* monoclinic ZrO2 (P21/c), Sc on Zr's site next to a vacancy of O, charge +2, spin 1/2, on the O site with 3 Zr at a mean 2.09 Å, about C1 symmetry, nucleus: O with 3 Zr at 2.05 to 2.22 Å, 2.59 Å from the atom with the most spin: HSE site-projected net spin of p character (PAW sphere) 0.076 electrons